DFT results

ωB97X-D3(BJ) predicts that gaseous Mg(OH) (name: hydroxomagnesium) has a Hirshfeld charge on the Mg atom of 0.40 e, a Hirshfeld charge on the hydroxo ligand of -0.40 e, a Hirshfeld spin population on the Mg atom of 0.97 and a Hirshfeld spin population on the hydroxo ligand of 0.03. ωB97X-D3(BJ) predicts that gaseous Mg(thd)2⁻ (doublet, anion of: bis(2,2,6,6-tetramethyl-3,5-heptanedionato)magnesium) has a Hirshfeld charge on the Mg atom of 0.57 e, a least positive Hirshfeld charge on one 2,2,6,6-tetramethyl-3,5-heptanedionato ligand of -1.16 e, a most positive Hirshfeld charge on one 2,2,6,6-tetramethyl-3,5-heptanedionato ligand of -0.40 e, a Hirshfeld spin population on the Mg atom of 0.02, a lowest Hirshfeld spin population on one 2,2,6,6-tetramethyl-3,5-heptanedionato ligand of 0.00 and a highest Hirshfeld spin population on one 2,2,6,6-tetramethyl-3,5-heptanedionato ligand of 0.97. ωB97X-D3(BJ) predicts that gaseous Mg(NCO)2⁺ (doublet, cation of: bis(isocyanato)magnesium) has a Hirshfeld charge on the Mg atom of 1.02 e, a least positive Hirshfeld charge on one isocyanato ligand of -0.36 e, a most positive Hirshfeld charge on one isocyanato ligand of 0.34 e, a Hirshfeld spin population on the Mg atom of 0.02, a lowest Hirshfeld spin population on one isocyanato ligand of 0.01 and a highest Hirshfeld spin population on one isocyanato ligand of 0.97.